Calculated properties

bare, unpassivated (110) RuAl, surface Ru atom (bonded to 6 Al and 4 Ru, and to C of the adsorbate; 0.1 Å above the adsorbate-free surface's top heavy atom; one of 2 alike) beside reacted tricarbonyl(2,3-dimethylbutadiene)ruthenium (split into C8H10O2Ru (on Al and Ru) and CO (on Ru)), areal coverage of 1.00 per square nanometer by PBEsol ΔSCF on r²SCAN+rVV10 geometries (remark: its lab check passed, but had no case like this; its calibration, in a metal, may not carry over; other products may be lower) → BE(Ru 3d5/2) relative to the Fermi edge with single-line experimental calibration 278.71 eV
Ru(0001), with a quarter layer of O in hcp hollows (2×2), surface Ru atom (bonded to 9 Ru, and to 2 C of the adsorbate; 1.1 Å below the adsorbate-free surface's top heavy atom; one of 2 alike) beside reacted PhSH (split into C6H5S (on O and Ru) and H (on Ru)), coverage 0.99 per nm² by r²SCAN ΔSCF on r²SCAN+rVV10 geometries (remark: its lab check passed, but had no case like this; other products may be lower) → BE(Ru 3d5/2) relative to the Fermi edge with single-line experimental calibration 279.61 eV, ruthenium 3d5/2 core-electron binding energy shift (ΔCEBE) from the same level in the substrate -0.39 eV, ΔBE_initial(Ru 3d5/2) vs. substrate peak -0.38 eV, final-state (screening) contribution to the Ru 3d5/2 binding energy shift from the substrate line -0.01 eV
β-Si$_3$N$_4$ (0001) surface without adsorbates, Ru atom (bonded to H and 9 C, and to Si of the surface) of intact adsorbed RuCp2, areal coverage of 0.67 per square nanometer by r²SCAN ΔSCF on r²SCAN+rVV10 geometries (remark: its lab check passed, but had no case like this; the surface is metastable, as it has a lower form; partly dissociated, with a bond stretched by over 18%; its calibration, in a metal, may not carry over; less sure, as electrons probably drifted into a level that the hole pulls down; less sure for a transition metal in a compound) → E$_B$(Ru 3d5/2) (adsorbate-free surface E$_{vac}$ = 0, calibrated to one experimental line) 287.44 eV